DFT results

formula	system	functional	remark	shortest non-bonded adsorbate Cl to surface Ta distance [angstrom]	largest change in Si-Cl bond length on adsorption [angstrom]
SiCl4(ads) on a-Ta2O5, OH site density 4.7 /nm²	intact molecule, surface coverage 0.79 nm^-2	r2SCAN+rVV10	one small patch, and a learned potential made the glass; the surface is metastable, as it has a lower form; at best metastable, as a reacted form is lower in r2SCAN+rVV10	3.98	0.010